Calculated properties

LDA run on orthorhombic Y₃AsSb₂ (Fmmm) finished: density of electronic states g(E) within roughly 0.4 eV on either side of the Fermi level = 0.134 states/eV per atom
HSE03 run on cubic CaPtSi (P2₁3) finished: density of electronic states g(E) within roughly 0.4 eV on either side of the Fermi level = 0.244 states/eV per atom
r2SCAN+rVV10 run on rhombohedral AuAg₃In (R3m), zinc-for-indium substitution, on 1 of 7 sublattice sites finished: density of electronic states g(E) within roughly 0.4 eV on either side of the Fermi level = 0.298 states/eV per atom
LDA run on hexagonal Pt₂Sn₃ (P6₃/mmc), scandium-for-tin substitution (10-fold site), dopant: Sc, 4.17% finished: density of electronic states g(E) within roughly 0.4 eV on either side of the Fermi level = 0.341 states/eV per atom
PBEsol run on Sc4BiTe2S (Pmmm) finished: density of electronic states g(E) within roughly 0.4 eV on either side of the Fermi level = 0.585 states/eV per atom
r2SCAN+rVV10 run on rhombohedral Mg₄Pt₂Ag (R-3m), copper-for-silver substitution, on 1 of 4 sublattice sites finished: density of electronic states g(E) within roughly 0.4 eV on either side of the Fermi level = 0.327 states/eV per atom
rVV10 run on 1T'-TaTe₂, tin-for-tellurium substitution (site 1 of 3), dopant: Sn, 8.33% finished: density of electronic states g(E) within roughly 0.4 eV on either side of the Fermi level = 0.558 states/eV per atom
r2SCAN+SOC run on tetragonal ZrCuGaGe (P4/nmm) finished: density of electronic states g(E) within roughly 0.4 eV on either side of the Fermi level = 0.466 states/eV per atom
optB88-vdW run on AgCu2MnSe4 (I-42m) finished: density of electronic states g(E) within roughly 0.4 eV on either side of the Fermi level = 0.505 states/eV per atom, spin polarization around the Fermi energy = 47.63 %, largest local magnetic moment (spin contribution) = 2.525 μB
r2SCAN+rVV10 run on Ca2Au3InAl4 (P-4m2) finished: density of electronic states g(E) within roughly 0.4 eV on either side of the Fermi level = 0.394 states/eV per atom
PBEsol run on Sr2RhCoSi2 (P-4m2), neutral Co-on-Si antisite, 24-atom cell finished: density of electronic states g(E) within roughly 0.4 eV on either side of the Fermi level = 0.718 states/eV per atom, spin polarization around the Fermi energy = -16.54 %, largest local magnetic moment (spin contribution) = 1.659 μB
HISS run on tetragonal Zr₂InAl (I-4m2), vanadium-for-zirconium substitution (site 1 of 2), on 1 of 18 sublattice sites finished: density of electronic states g(E) within roughly 0.4 eV on either side of the Fermi level = 0.344 states/eV per atom
PBEsol run on ScHf2Co4Si4 (C2/m), neutral Hf-on-Co antisite, 33-atom cell (remark: doubtful: it relaxed to a cell whose proportions differ from the given one's by over 8%) finished: density of electronic states g(E) within roughly 0.4 eV on either side of the Fermi level = 0.570 states/eV per atom
r2SCAN+SOC run on orthorhombic AuCu₂Zn (Pmm2) finished: density of electronic states g(E) within roughly 0.4 eV on either side of the Fermi level = 0.281 states/eV per atom
HSE06 run on orthorhombic Cu₃SbS₄ (Pmn2₁), magnesium-for-copper substitution (site 1 of 2), on 1 of 12 sublattice sites finished: density of electronic states g(E) within roughly 0.4 eV on either side of the Fermi level = 0.155 states/eV per atom
PBEsol run on TaNi9Sb2 (P4/mmm), Nb substituting for Ta, 1 in 4 finished: density of electronic states g(E) within roughly 0.4 eV on either side of the Fermi level = 0.672 states/eV per atom
HSE06 run on monoclinic Cu₂Cr₃TaS₈ (P2/m) (remark: not the ground state) finished: density of electronic states g(E) within roughly 0.4 eV on either side of the Fermi level = 0.006 states/eV per atom, largest local magnetic moment (spin contribution) = 2.950 μB
r2SCAN run on Ti4CuAg5 (Amm2) finished: density of electronic states g(E) within roughly 0.4 eV on either side of the Fermi level = 0.645 states/eV per atom, spin polarization around the Fermi energy = 9.52 %, largest local magnetic moment (spin contribution) = 0.891 μB
PBEsol run on tetragonal Ba₄ZnAl (P4/mmm), neutral interstitial barium, 24-atom simulation cell finished: density of electronic states g(E) within roughly 0.4 eV on either side of the Fermi level = 1.047 states/eV per atom
r2SCAN run on Mg4IrZn (I4/mcm), Cu substituting for Ir, 1 in 8 finished: density of electronic states g(E) within roughly 0.4 eV on either side of the Fermi level = 0.379 states/eV per atom
optPBE-vdW run on χ-WCo₃ finished: density of electronic states g(E) within roughly 0.4 eV on either side of the Fermi level = 0.866 states/eV per atom, spin polarization around the Fermi energy = -4.72 %, largest local magnetic moment (spin contribution) = 0.345 μB
r2SCAN run on rhombohedral HfZr₅NbN₇ (R3m), neutral zirconium-site vacancy (site 1 of 5), 42-atom simulation cell finished: density of electronic states g(E) within roughly 0.4 eV on either side of the Fermi level = 0.303 states/eV per atom
HSE06 run on hexagonal ScAg₃Al₂ (P6₃/mmc) finished: density of electronic states g(E) within roughly 0.4 eV on either side of the Fermi level = 0.351 states/eV per atom
r2SCAN run on trigonal Mg₃RhAg₂ (P-3m1), neutral magnesium antisite on the rhodium site, 48-atom simulation cell finished: density of electronic states g(E) within roughly 0.4 eV on either side of the Fermi level = 0.317 states/eV per atom
PBEsol run on tetragonal Ta₅Nb₄Pd (P4/mmm) finished: density of electronic states g(E) within roughly 0.4 eV on either side of the Fermi level = 1.106 states/eV per atom
HSE06 run on tetragonal Rh₃NiZn₄ (P4/mmm) finished: density of electronic states g(E) within roughly 0.4 eV on either side of the Fermi level = 0.322 states/eV per atom
PBEsol run on NbPtSe2Te2, sheet finished: density of electronic states g(E) within roughly 0.4 eV on either side of the Fermi level = 0.494 states/eV per atom
optPBE-vdW run on monoclinic VMoAs₄ (Cm) finished: density of electronic states g(E) within roughly 0.4 eV on either side of the Fermi level = 0.488 states/eV per atom
r2SCAN run on orthorhombic Ba₂Sr₂Zn (Fmmm) finished: density of electronic states g(E) within roughly 0.4 eV on either side of the Fermi level = 1.098 states/eV per atom
PBEsol run on orthorhombic Mn₃Si (Pmmn), neutral manganese antisite on the silicon site, 32-atom simulation cell (remark: doubtful) finished: density of electronic states g(E) within roughly 0.4 eV on either side of the Fermi level = 1.073 states/eV per atom, spin polarization around the Fermi energy = -2.05 %, total spin moment m_s of the cell = 3.336 μB, largest local magnetic moment (spin contribution) = 1.720 μB
r2SCAN run on trigonal BaYCu₂Ge₂ (P-3m1) finished: density of electronic states g(E) within roughly 0.4 eV on either side of the Fermi level = 0.404 states/eV per atom
r2SCAN+rVV10 run on tetragonal ZrNbNi₂Ge₄ (P4mm), neutral nickel-site vacancy, 32-atom simulation cell finished: density of electronic states g(E) within roughly 0.4 eV on either side of the Fermi level = 0.477 states/eV per atom, spin polarization around the Fermi energy = -8.11 %, total spin moment m_s of the cell = 2.956 μB, largest local magnetic moment (spin contribution) = 0.525 μB